{"formula": "tetragonal PtAg₅", "sg": "P4/mmm", "xc": "r2SCAN meta-GGA", "electron-phonon resistivity at 300 K [μΩ cm]": 3.0}
{"formula": "tetragonal SrCuGe₂Si", "sg": "I4mm", "xc": "r2SCAN meta-GGA", "electron-phonon resistivity at 300 K [μΩ cm]": 14.9}
{"formula": "hexagonal Sr₂NiCuAs₂", "sg": "P6̄m2", "xc": "r2SCAN meta-GGA", "electron-phonon resistivity at 300 K [μΩ cm]": 24.9}
{"formula": "V5In", "sg": "Cmmm", "xc": "r2SCAN meta-GGA", "electron-phonon resistivity at 300 K [μΩ cm]": 55.6}
{"formula": "rhombohedral Pd", "sg": "R3̄m", "xc": "r2SCAN meta-GGA", "electron-phonon resistivity at 300 K [μΩ cm]": 18.0, "lab value": "Pd (Fm-3m): resistivity = 10.8 μΩ cm (bulk value)"}
{"formula": "Ta2ZrN3", "sg": "Ima2", "case": "on the lattice of Ta2NbN3", "xc": "DFT (PBEsol)", "electron-phonon resistivity at 300 K [μΩ cm]": 27.2}
{"formula": "tetragonal Ti₄Al", "sg": "I4/m", "xc": "DFT (PBEsol)", "remark": "doubtful", "electron-phonon resistivity at 300 K [μΩ cm]": 115.1}
{"formula": "Sc3CoAl3Si2", "sg": "P-62m", "xc": "r2SCAN meta-GGA", "electron-phonon resistivity at 300 K [μΩ cm]": 30.5}
{"formula": "orthorhombic Mo₄W₃Al", "sg": "Pmmm", "case": "keeping the Ta₄W₃Al lattice", "xc": "DFT (PBEsol)", "electron-phonon resistivity at 300 K [μΩ cm]": 37.9}
{"formula": "tetragonal MgGa₄", "sg": "I4/m", "xc": "DFT (PBEsol)", "electron-phonon resistivity at 300 K [μΩ cm]": 13.2}
{"formula": "hexagonal Sc₂SeP", "sg": "P6₃/mmc", "xc": "r2SCAN meta-GGA", "electron-phonon resistivity at 300 K [μΩ cm]": 21.1}
{"formula": "orthorhombic HfTiN₂", "sg": "Pmma", "case": "keeping the HfMoN₂ lattice", "xc": "r2SCAN meta-GGA", "electron-phonon resistivity at 300 K [μΩ cm]": 35.4}
{"formula": "rhombohedral Sc₂Al₃Ge", "sg": "R3̄m", "xc": "DFT (PBEsol)", "electron-phonon resistivity at 300 K [μΩ cm]": 18.0}
{"formula": "hexagonal BaAu", "sg": "P6₃/mmc", "xc": "r2SCAN meta-GGA", "electron-phonon resistivity at 300 K [μΩ cm]": 28.1}
{"formula": "tetragonal TiNbAu", "sg": "P4/nmm", "xc": "DFT (PBEsol)", "electron-phonon resistivity at 300 K [μΩ cm]": 25.5}
{"formula": "orthorhombic ZrRuRhZn", "sg": "Pmmm", "xc": "r2SCAN meta-GGA", "electron-phonon resistivity at 300 K [μΩ cm]": 17.9}
{"formula": "trigonal Zr₄Sn₂CN", "sg": "P3̄m1", "xc": "r2SCAN meta-GGA", "electron-phonon resistivity at 300 K [μΩ cm]": 20.3}
{"formula": "orthorhombic W₂MoSi₆", "sg": "Fmmm", "xc": "DFT (PBEsol)", "electron-phonon resistivity at 300 K [μΩ cm]": 12.4}
{"formula": "Nb2W2CN3", "sg": "Pmm2", "xc": "r2SCAN meta-GGA", "electron-phonon resistivity at 300 K [μΩ cm]": 65.4}
{"formula": "orthorhombic V₂WSi₆", "sg": "C222", "xc": "r2SCAN meta-GGA", "electron-phonon resistivity at 300 K [μΩ cm]": 43.7}
{"formula": "monoclinic TaNbMoSi₆", "sg": "P2", "xc": "r2SCAN meta-GGA", "electron-phonon resistivity at 300 K [μΩ cm]": 46.1}
{"formula": "tetragonal Ti₃W₂Ru", "sg": "P4/mmm", "xc": "r2SCAN meta-GGA", "electron-phonon resistivity at 300 K [μΩ cm]": 26.4}
{"formula": "monoclinic Ta₃CuAl₂", "sg": "P2/m", "xc": "DFT (PBEsol)", "electron-phonon resistivity at 300 K [μΩ cm]": 24.0}
{"formula": "cubic Ti₄O", "sg": "Pm3̄m", "case": "keeping the Zr₄O lattice", "xc": "DFT (PBEsol)", "electron-phonon resistivity at 300 K [μΩ cm]": 93.7}
{"formula": "tetragonal BaCuGa₃", "sg": "I4mm", "xc": "DFT (PBEsol)", "electron-phonon resistivity at 300 K [μΩ cm]": 21.8}
{"formula": "BaCaZnMg", "sg": "F-43m", "xc": "r2SCAN meta-GGA", "remark": "doubtful", "electron-phonon resistivity at 300 K [μΩ cm]": 74.4}
{"formula": "Ti4C2PS", "sg": "P-6m2", "xc": "DFT (PBEsol)", "electron-phonon resistivity at 300 K [μΩ cm]": 24.2}
{"formula": "orthorhombic Ta₂HfC₃", "sg": "Immm", "xc": "DFT (PBEsol)", "electron-phonon resistivity at 300 K [μΩ cm]": 15.5}
{"formula": "cubic TiIr₆Rh", "sg": "Fm3̄m", "xc": "DFT (PBEsol)", "electron-phonon resistivity at 300 K [μΩ cm]": 8.2}
{"formula": "tetragonal LaRuGe₃", "sg": "I4mm", "xc": "r2SCAN meta-GGA", "electron-phonon resistivity at 300 K [μΩ cm]": 27.8}
{"formula": "tetragonal SrAlSi", "sg": "I4₁md", "xc": "r2SCAN meta-GGA", "electron-phonon resistivity at 300 K [μΩ cm]": 70.4}
{"formula": "trigonal Ti₅NbC₃N₃", "sg": "P3m1", "xc": "DFT (PBEsol)", "electron-phonon resistivity at 300 K [μΩ cm]": 19.2}